- a-HfO2 with an OH site density of 6.7 sites/nm², reaction O-H* + HfCpCl3 → O-Hf(C5H5)Cl2* + HCl (HfCpCl3 = trichloro(cyclopentadienyl)hafnium) at a full inhibitor layer of butanethiol (bound by BuSH + OH* → C4H9S* + H2O; 3.3 per nm²), less one molecule per cell,, 1.19 nm² of surface per supercell: r²SCAN+rVV10 (remark: one patch of a glass that a learned potential made) Bader charge of the reacting O atom at the transition state -1.27 e, Bader charge of the reacting H atom at the transition state 0.49 e, Bader charge of the reacting Hf atom at the transition state 2.40 e, Bader charge of the reacting Cl atom at the transition state -0.59 e